Computed values

compound & space group & method & result \\
\hline
NbW3 & P4/mmm & MACE-MPA-0 (machine-learned potential) & Voigt–Reuss–Hill shear modulus 123.4 GPa; Hill-averaged Young's modulus 328.1 GPa; C11 549.0 GPa; C12 210.6 GPa; C13 209.0 GPa; C33 539.5 GPa \\
Al2InB2N5 & Imm2 & DFT-HSE06 & unit-cell parameter a 2.906 Å; b lattice parameter 14.38 Å; lattice parameter c 4.366 Å; calculated density 4.742 g/cm^3; mean nearest-neighbor separation 1.712 Å; distance from nitrogen to the closest atom in its first coordination shell 1.569 Å \\